crystal & space group & theory & onset of direct absorption at 1 per μm [eV] & calculated onset above band gap [eV] & onset of direct absorption at 10 per μm [eV] & direct absorption at 589 nm [per μm] & efficiency of an ideal solar cell 0.5 μm thick by direct absorption [%] \\
\hline
tetragonal AsCs$_{5}$P$_{4}$S$_{12}$ & P4$_{2}$/m, tetragonal & r2SCAN+rVV10 shifted to the HSE06 gap & 3.18 & 0.11 & 3.47 & 0.00 & 2.9 \\